Computed values

In2Ga2PAs3 (P3m1), under uniaxial strain of +1.2% in the [0001] direction
functional: CAM-B3LYP
theoretical Eg: 2.65 eV

HfTaN (P3m1)
functional: r²SCAN
crystal density: 14.49 g/cm3
⟨dNN⟩: 2.213 Å
cell parameter a: 3.139 Å
length of lattice vector c: 5.014 Å
average of the 3 shortest interatomic distances from the Ta site: 2.202 Å

calcium magnesium carbide Ca3MgC8 (Immm)
functional: AM05
remark: doubtful: it includes the strain energy of another functional's geometry
excess enthalpy over a mechanical mixture of P42/mnm MgC2 and P42/mnm CaC2: 30.74 meV/atom

Hg2ZnSeTe2 (Imm2), at p = 4.5 GPa
functional: PET-OMat-S (machine-learned potential)
cell volume per atom: 29.4 A^3/atom

strontium bismuth oxide Sr2Bi2O7 (Imma), (010) biaxial strain, ε = -1%
functional: HSE06
maximum distance from Sr to its first-shell neighbors: 2.951 Å
ε⊥ (normal to the (010) plane): 0.887 %

zirconium titanium silicide ZrTiSi (I4/mmm), (001) biaxial strain, ε = -1.2%
functional: HSE06
theoretical Eg: 0.00 eV

Cd2SO (Cm)
functional: HSE06
theoretical Eg: 1.33 eV

Rb2VBr4I2 (C2/m)
functional: r²SCAN
E_f: -1.47 eV atom⁻¹

FeMn intermetallic (Pm-3m)
functional: HSE12
theoretical Eg: 0.00 eV

barium metatantalate (BaTa2O6) (P-31m)
functional: HSE06+BSE
electron–hole binding energy of the lowest direct excitonic state: 1.143 eV
photon energy of the first optically allowed exciton resonance: 4.378 eV
n(589 nm) with excitonic effects: 2.155

V6AlSn (Pm-3)
functional: r²SCAN
cell parameter a: 4.861 Å
crystal density: 6.525 g/cm3
⟨dNN⟩: 2.400 Å

Mg2CdZnSe3S (Amm2)
functional: r²SCAN
E_f: -1.16 eV atom⁻¹

Au2ZnGeTe4 (I-4), constrained to the Ag2ZnGeTe4 lattice
functional: PET-OMat-S (machine-learned potential)
remark: without LO-TO splitting
ω_max(Γ): 185 cm^-1

Zr2Nb2Cu (I4/mmm)
functional: SCAN
DOS within ~0.2 eV of EF: 1.044 states/eV per atom

Cs2CaCl2I2 (I4/mmm)
functional: PBEsol
lowest ω_opt(Γ) (< 0 if imaginary): 29.12 cm^-1
mean electronic dielectric constant ε∞: 3.118
orientationally averaged refractive index in the long-wavelength limit: 1.766
birefringence Δn (ne − no): 0.024

V4CrNi (P4/mmm)
functional: r²SCAN
remark: without LO-TO splitting
ω_max(Γ): 313 cm^-1